DFT results

| Formula | Space group | Theory | Formation energy [eV per atom] |
|---|---|---|---|
| Sc5Cu2 | C2/c | r²SCAN | -0.1 |
| CuHg2AlS4 | I-4 | r2SCAN+rVV10 | -0.6 |
| TmMn2O5 | Pbam | r2SCAN+U | -2.7 |
| ZnSnAsP | Cc | r²SCAN | -0.3 |